Calculated properties

Formula  Space group  Theory  Remark  Enthalpy of formation [eV atom⁻¹]
tetragonal Y3Os2Au  P4/mmm  PET-OMat-S (machine-learned potential)  -  -0.39
tetragonal Sc5FeAg4  P4/mmm  DFT (r2SCAN)  doubtful: it includes the strain energy of another functional's geometry  -0.20